DFT results

crystal  system  theory  remark  shortest bond from adsorbate O to surface In [Å]  shortest bond from adsorbate C to surface O [Å]  largest change in Mo-C bond length on adsorption [Å]  largest change in C-O bond length on adsorption [Å]
Mo(CO)6 on the unpassivated (111) face of bixbyite-phase In2O3  coverage 0.56 per nm², intact  r2SCAN+rVV10  the gap nearly closes, so it's sensitive to the cell and method; a bond of the surface opens  2.11  1.33  0.178  0.129